Simulation summary

Crystal, Space group, Theory, Result
(130) La2Zn3Ga5 surface, "Ibam, no. 72", r2SCAN, E_surf 1.06 J/m2
Cu2SiO4, I41/amd, r2SCAN, elastic shear modulus 56 GPa; modulus of elasticity 144 GPa